DFT-r2SCAN gives a 2D form of HfSe2 a m_h* (harmonic average over directions) of 0.199 m_e.
DFT-PBEsol predicts that La2ScInO6 in Fm-3m (remark: doubtful) has a m_h* (harmonic average over directions) of 0.790 m_e.